Calculated properties

At the r2SCAN+rVV10 level, amorphous C56H44 at 2.236 g/cm³ (remark: a learned potential made the glass) shows a modulus of elasticity in tension of 273 GPa, a mean coordination number (MCN) of 3.67, a mean bond distance of 1.499 Å, an energy of formation from the elements of 0.212 eV/atom and a calculated pressure of 19 GPa.
According to DFT-r2SCAN, ITO glass (Sn:In = 56:44) (remark: a learned potential made the glass) has a static relative permittivity ε_r of 15.1.
At the r2SCAN with HSE06's shift level, germanium-arsenic-selenium glass (13 at.% Ge, 31 at.% As and 56 at.% Se) (remark: a learned potential made the glass) shows a n(1550 nm) of 2.757.
At the r2SCAN with HSE06's shift level, Hf-Lu-Al-O glass (cation ratio Hf:Lu:Al = 57:38:5) (remark: a learned potential made the glass) shows a calculated Tauc gap energy E_T of 5.51 eV and a n(633 nm) of 2.025.
According to r2SCAN with HSE06's shift, tin-germanium-selenium glass (15 at.% Sn, 21 at.% Ge and 64 at.% Se) (remark: a learned potential made the glass) has a n(1550 nm) of 2.753.
At the DFT-r2SCAN level, germanium-tellurium-sulfur glass (17 at.% Ge, 28 at.% Te and 55 at.% S) (remark: a learned potential made the glass) shows a static relative permittivity ε_r of 10.6.
At the DFT-r2SCAN level, Ta-Hf-Zr-Ti-O glass (cation ratio Ta:Hf:Zr:Ti = 36:22:22:20) (remark: a learned potential made the glass) shows a static relative permittivity ε_r of 19.8.
According to r2SCAN+rVV10, Sn-Al-Si-Zr-O glass (cation ratio Sn:Al:Si:Zr = 64:22:9:5) (remark: a learned potential made the glass) has a gravimetric density of 5.648 g cm⁻³, a modulus of elasticity in tension of 137 GPa, an average number of nearest neighbors per cation of 5.54, a mean bond distance of 2.000 Å and an energy of formation from the elements of -2.22 eV/atom.